- methylated amorphous SiO2 as a model for SiOCH, with 2.8 Si–CH3 nm⁻² and 1.4 OH nm⁻², reaction O-H* + SiH3(NSi2H6) → O-SiH3* + disilazane, 1.45 nm² cell, gas at 10 Pa: transition-state theory on r²SCAN+rVV10 (remark: this method missed its lab check on sticking probabilities; one patch of a glass that a learned potential made; the slab may have a lower form) log10 of the net rate per site in s⁻¹ at 150 °C, ignoring competing reactions -6.9, log10 of the net rate per site in s⁻¹ at 250 °C, ignoring competing reactions -5.8, log10 of the net rate per site in s⁻¹ at 350 °C, ignoring competing reactions -5.1, log10 of the net rate per site in s⁻¹ at 450 °C, ignoring competing reactions -4.5